First-principles data

Calculations on Ta substituting for Cr in Cr3Ir in Pm-3n (1 in 24) with DFT (r2SCAN) yield a density of states within about 0.4 eV of the Fermi level of 1.297 states/eV per atom.
Calculations on Ti₂Rh in I4/mmm with r²SCAN+SOC yield a density of states within about 0.4 eV of the Fermi level of 0.558 states/eV per atom.
With rSCAN, we obtain for La₃Rh₂PtSn₃ in P31m a density of states within about 0.4 eV of the Fermi level of 0.496 states/eV per atom.
With GAM, we obtain for SnSbAs2 in R3m (remark: doubtful: the average over energy may be far from the value at the Fermi level itself, and can even change the other way) a density of states within about 0.4 eV of the Fermi level of 0.423 states/eV per atom.
Calculations on an In-for-Mg substitution in CaMgLaAg in P4mm (1 out of 8) with DFT (r2SCAN) yield a density of states within about 0.4 eV of the Fermi level of 0.807 states/eV per atom.
With rVV10, we obtain for NbW₃S₆Se₂ in P3m1 a density of states within about 0.4 eV of the Fermi level of 0.218 states/eV per atom.
With hybrid DFT (HSE06), we obtain for W₂Mo₅C₇ in P6̄m2 a density of states within about 0.4 eV of the Fermi level of 0.145 states/eV per atom.
Calculations on a neutral Ti vacancy (next to 6 Ga, 2 Ti and 4 Zn) in Ti5Zn2Ga5 in C2/m (36-atom cell) with optPBE-vdW yield a density of states within about 0.4 eV of the Fermi level of 0.670 states/eV per atom.
With DFT (r2SCAN), we obtain for Sn substituting for Pt in PtSbTe in P213 (1 in 8) a density of states within about 0.4 eV of the Fermi level of 0.408 states/eV per atom.
With DFT (r2SCAN), we obtain for a Ce-for-La substitution in infinite-layer LaNiO₂ (1 out of 8) a density of states within about 0.4 eV of the Fermi level of 0.197 states/eV per atom, a spin polarisation near the Fermi level of 58.76 % and a largest spin moment on one atom of 0.900 μB.
With hybrid DFT (HSE06), we obtain for Er₂RuAu₃Sn₂ in P4̄m2 a density of states within about 0.4 eV of the Fermi level of 0.345 states/eV per atom, a spin polarisation near the Fermi level of -1.01 % and a largest spin moment on one atom of 3.019 μB.
With hybrid DFT (HSE06), we obtain for PtPd in P6̄m2 a density of states within about 0.4 eV of the Fermi level of 1.213 states/eV per atom.